DFT results

Within DFT-HSE06, a (110) film of dimanganese arsenide (Mn<sub>2</sub>As) (≈8 Å thick, Mn → Cu substitution at the outermost Mn sites) (remark: doubtful) is found to have a work function of 4.26 eV. the Zr<sub>4</sub>Ag(110) surface (I4/m, #87) (15.1 Å thick film) was studied in DFT-PBEsol, where its work function equals 3.45 eV. Within DFT-PBEsol, the BaAl<sub>2</sub>Ge<sub>2</sub>(101) surface (I4/mmm, #139) (4.0 Å thick film) is found to have a work function of 4.24 eV. the MnNi<sub>3</sub>(100) surface (I4/mmm, #139) (3.5 Å thick film) was studied in DFT-r2SCAN, where its work function equals 4.41 eV. Within DFT-r2SCAN, the (100) surface of BaMgCuAs2 (I-4m2) (4.2 Å film) is found to have a work function of 3.98 eV. Within DFT-PBEsol, the TaNb<sub>2</sub>Mo<sub>3</sub>(100) surface (Pmma, #51) (9.1 Å thick film) is found to have a work function of 4.62 eV. Within DFT (LDA), a sheet of Nb<sub>2</sub>CSe<sub>2</sub> (R-3m, #166) (2 monolayers) (remark: doubtful: the differences between the cells may be largely numerical noise or rounding) is found to have a work function of 5.30 eV. the Ru<sub>3</sub>CuAl<sub>2</sub>(11-20) surface (P-3m1, #164) (8.4 Å thick film) was studied in WC, where its work function equals 4.70 eV. the Ag<sub>7</sub>Zn<sub>2</sub>Ga<sub>2</sub>(010) surface (Imm2, #44) (11.7 Å thick film) was studied in BLYP, where its work function equals 3.80 eV. the Mg<sub>4</sub>CuIn(001) surface (C2/c, #15) (9.9 Å thick film) was studied in DFT-r2SCAN, where its work function equals 3.59 eV. A (0001) film of Ag<sub>4</sub>Cu (parent-cubic {111} orientation, thickness of about 11 Å, with replacement of the outermost silver by lithium) was studied in DFT-r2SCAN, where its work function equals 3.70 eV. A (11-20) film of BaCu2Al (about 13 Å thick (on the ordered crystal's own axes), with La for the outermost Ba) was studied in WC, where its work function equals 3.54 eV. Within HSEsol, a sheet of Bi<sub>3</sub>Te<sub>4</sub> (R-3m, #166) (2 monolayers) is found to have a work function of 4.42 eV. Within DFT-HSE06, the Zr<sub>6</sub>Mn<sub>7</sub>(10-11) surface (R-3m, #166) (8.4 Å thick film) (remark: doubtful: the cells may be in different spin or electronic states, so their differences needn't come from the stated change) is found to have a work function of 3.41 eV. Within N12, the NiGe<sub>4</sub>(101) surface (P4/nbm, #125) (3.8 Å thick film) is found to have a work function of 4.38 eV. Within DFT-PBEsol, the PdAu<sub>2</sub>Sn<sub>4</sub>(010) surface (C2/m, #12) (10.4 Å thick film) is found to have a work function of 4.50 eV. the TiRhAs(10-10) surface (P-62m, #189) (5.6 Å thick film) was studied in DFT-PBEsol, where its work function equals 4.14 eV. Within DFT-PBEsol, the CaAuInGa(110) surface (Cmc2<sub>1</sub>, #36) (12.5 Å thick film) is found to have a work function of 3.05 eV. the MgVCo<sub>2</sub>(110) surface (P4/mmm, #123) (8.1 Å thick film) was studied in DFT-PBEsol, where its work function equals 4.45 eV. the La<sub>5</sub>NiTe<sub>2</sub>(100) surface (Pbam, #55) (8.1 Å thick film) was studied in DFT-PBEsol, where its work function equals 2.85 eV. the WInO<sub>4</sub>(010) surface (P2<sub>1</sub>/c, #14) (7.2 Å thick film) was studied in v2-sregTM, where its work function equals 5.30 eV. The (100) surface of MoPtNi2 (I4/mmm) (3.7 Å film) was studied in DFT-r2SCAN, where its work function equals 5.06 eV. Within DFT-PBEsol, the CoPTe(100) surface (Pmn2<sub>1</sub>, #31) (9.0 Å thick film) is found to have a work function of 4.77 eV. Within DFT-r2SCAN, a (100) film of Au<sub>6</sub>AgIn<sub>2</sub> (≈9 Å thick, In → Cu substitution at the outermost In sites) is found to have a work function of 4.72 eV. Within optB86b-vdW, the (11-20) surface of PdCo2NiGe2 (P3m1) (6.0 Å film) is found to have a work function of 4.91 eV. Within DFT (LDA), a (110) film of MnNi2Al3 (about 8 Å thick, with In for the outermost Al) is found to have a work function of 4.47 eV. The (10-10) surface of La6ZnBi2 (P-62m) (15.0 Å film) was studied in r2SCAN+D3(BJ), where its work function equals 2.79 eV. Within HSE12, the (11-20) surface of Be6NiZn (R-3m) (3.7 Å film) is found to have a work function of 5.01 eV. The (110) surface of Ba2IrPdIn4 (Amm2) (9.8 Å film) was studied in DFT-PBEsol, where its work function equals 3.30 eV. A (001) film of NiCuTe (thickness t ≈ 12 Å (ordered-cell indices)) was studied in DFT-HSE06, where its work function equals 4.44 eV. Within DFT-HSE06, the (110) surface of Ca2PtAu (P4/mmm) (7.4 Å film) is found to have a work function of 3.13 eV. Within DFT (LDA), the (100) surface of Sr2Pd2Ag (P4/mbm) (14.8 Å film) is found to have a work function of 2.65 eV.